First-principles data

SrAu$_{11}$Cu [P$\bar{1}$, no. 2], neutral gold monovacancy (next to 8 Au and 2 Cu), supercell size: 26 atoms by r2SCAN+SOC -> density of states within about 0.4 eV of the Fermi level 0.273 states/eV per atom
Sr$_2$Pd$_4$GeBi$_3$ [P$\bar{4}$m2, no. 115], neutral bismuth monovacancy (5-fold site), supercell size: 30 atoms by HSE12 -> density of states within about 0.4 eV of the Fermi level 0.416 states/eV per atom